- bare alpha-quartz SiO2 (0001) with bridging-oxygen (siloxane) termination, reaction NH3 → NH2* + H* (dissociative adsorption), computational cell spanning 1.44 nm^2: RPBE//r²SCAN+rVV10 (remark: not checked against measurements) adsorption energy before reaction (negative if bound) 0.25 eV, reaction energy (from the separated reactants to the product, at the best site found) -0.03 eV